First-principles data

When AlMg<sub>3</sub>B<sub>8</sub> (#191) is calculated with PET-MAD-S 1.6 (machine-learned potential) (remark: without LO-TO splitting), the highest Γ-point phonon frequency is 790 cm^-1.